First-principles data

Crystal; Symmetry; Theory; Remark; Average electron effective mass [m_e]
monoclinic FeAlNa2O4; #10; DFT-PBEsol; doubtful; 3.63